ilmenite-type LiNbO3
functional: GGA-PBEsol
remark: doubtful
electron band mass: 2.28 m_0

tetragonal ordered Ba0.5Sr0.5ZrO3 [P4/mmm, no. 123], -2.4% isotropic strain within the (110) plane
functional: GGA-PBEsol
electron band mass: 0.47 m_0

tetragonal Pb3STe2 [I4/mmm, no. 139], -1.6% isotropic strain within the (001) plane
functional: r²SCAN
electron band mass: 0.19 m_0

15R-SiC, -0.5% isotropic strain within the (0001) plane
functional: r²SCAN
electron band mass: 0.35 m_0
measured: unstrained SiC (15R, R3m): electron mass = 1 m_e

InGa2Al2As5 [Cm]
functional: revTPSS
electron band mass: 0.07 m_0

orthorhombic ordered Ga0.5Al0.5P0.5Sb0.5 [I2_12_12_1, no. 24], under +3.6% shear between [100] and [001]
functional: GGA-PBEsol
electron band mass: 0.09 m_0

InAl3N4 [Pm]
functional: GGA-PBEsol
electron band mass: 0.25 m_0

rhombohedral Tl3AsS3 [R3m, no. 160], under +4.5% shear between [0001] and [11-20]
functional: WC
electron band mass: 0.30 m_0

GeSi2N4 [P21/m], +1% uniaxial strain along [010]
functional: GGA-PBEsol
electron band mass: 0.42 m_0

AlB4N3As2 [Cm], at 1 GPa
functional: rev-vdW-DF2
remark: doubtful
electron band mass: 0.46 m_0

tetragonal LiGaO2 [P4/mmm, no. 123]
functional: PBE+D3
remark: doubtful
electron band mass: 0.16 m_0

trigonal GeBi2Sb2Te7 [P3m1, no. 156], (0001) plane strained biaxially by +3%, remaining dimensions unchanged
functional: r²SCAN
electron band mass: 0.16 m_0